{"formula": "rhombohedral HfZr2V2N5", "sg": "R-3m", "case": "neutral hafnium vacancy defect, supercell of 40 atoms", "xc": "PBEsol+DMFT", "largest lasting moment of a d shell in the paramagnet [μB]": 0.837, "largest instantaneous moment of a d shell [μB]": 1.903}
{"formula": "orthorhombic MnFe3Pt4Ni8", "sg": "Pmm2", "case": "gold atom occupying a platinum lattice site (site 2 of 4), with 25% gold", "xc": "PBEsol+DMFT", "largest lasting moment of a d shell in the paramagnet [μB]": 3.578, "largest instantaneous moment of a d shell [μB]": 3.733}
{"formula": "tetragonal ScPd2Ni", "sg": "P4/mmm", "xc": "PBEsol+DMFT", "largest lasting moment of a d shell in the paramagnet [μB]": 0.298, "largest instantaneous moment of a d shell [μB]": 0.981}
{"formula": "CsCl-type RhIn", "sg": "Pm-3m", "xc": "PBEsol+DMFT", "largest lasting moment of a d shell in the paramagnet [μB]": 0.084, "largest instantaneous moment of a d shell [μB]": 1.143}
{"formula": "AuCr4GaS8", "sg": "F-43m", "xc": "PBEsol+DMFT", "remark": "not the ground state", "largest lasting moment of a d shell in the paramagnet [μB]": 3.108, "largest instantaneous moment of a d shell [μB]": 3.317}
{"formula": "tetragonal MoRh2Zn", "sg": "P4/mmm", "xc": "PBEsol+DMFT", "largest lasting moment of a d shell in the paramagnet [μB]": 0.063, "largest instantaneous moment of a d shell [μB]": 1.783, "mass enhancement of the quasiparticles": 1.130}
{"formula": "tetragonal Mn2Fe2Co2GaAl", "sg": "P-4m2", "xc": "PBEsol+DMFT", "largest lasting moment of a d shell in the paramagnet [μB]": 2.846, "largest instantaneous moment of a d shell [μB]": 3.165}
{"formula": "MnFe2Pt", "sg": "I4/mmm", "case": "(100) surface, 5.4 Å film", "xc": "PBEsol+DMFT", "remark": "not the ground state", "largest lasting moment of a d shell in the paramagnet [μB]": 3.961, "largest instantaneous moment of a d shell [μB]": 4.040}
{"formula": "tetragonal Sr2NiTaO6", "sg": "I4/m", "case": "sodium atom occupying a strontium lattice site, 1/8 substitution", "xc": "PBEsol+DMFT", "largest lasting moment of a d shell in the paramagnet [μB]": 0.614, "largest instantaneous moment of a d shell [μB]": 1.306}
{"formula": "tetragonal La4Ni4FeRu3Al8", "sg": "I-42m", "xc": "PBEsol+DMFT", "largest lasting moment of a d shell in the paramagnet [μB]": 1.045, "largest instantaneous moment of a d shell [μB]": 1.962, "mass enhancement of the quasiparticles": 1.339}
{"formula": "IrNiO4", "sg": "I41md", "case": "S substituting for O (next to 2 Ir and 1 Ni), 1 in 16", "xc": "PBEsol+DMFT", "largest lasting moment of a d shell in the paramagnet [μB]": 1.254, "largest instantaneous moment of a d shell [μB]": 1.577}
{"formula": "cubic FePd7", "sg": "Fm-3m", "case": "neutral iron vacancy defect, supercell of 32 atoms", "xc": "PBEsol+DMFT", "largest lasting moment of a d shell in the paramagnet [μB]": 3.131, "largest instantaneous moment of a d shell [μB]": 3.217}